Interstitial Si in zinc-blende SiGe (F-43m) (an ordered alloy, charge -1, spin 1/2, about C1 symmetry) was studied in PBEsol on HSE06 geometries (remark: the state is in doubt; probably depends on the cell's size), where its total net spin on germanium atoms equals 0.47 electrons and its total net spin on silicon atoms equals 0.53 electrons. Within r2SCAN meta-GGA, an O atom (bonded to 1 In, 1 Ga and 2 Zn; 3.45 Å from the defect) at interstitial H (charge -1; as a hydroxyl; nearest metals Zn at 2.4 Å, Zn at 2.6 Å, In at 2.7 Å, In at 2.7 Å and Zn at 2.8 Å) in a-InGaZnO (In:Ga:Zn = 2:1:3) (remark: not checked against measurements; a learned potential made the glass; it may ionize in a larger cell; metals trap two of the electrons, and in HSE06 such forms are almost never as stable as charge +1; includes a lasting rearrangement of the glass; without the cell's charged background, about 0.2 eV higher per unit of positive charge; with the core hole its sign may differ) is found to have an O 1s BE shift (initial state only) vs. mean O BE of the defect-free film of -0.05 eV and an O 1s binding energy shift in the initial-state approximation, relative to the same atom without the defect of 0.03 eV.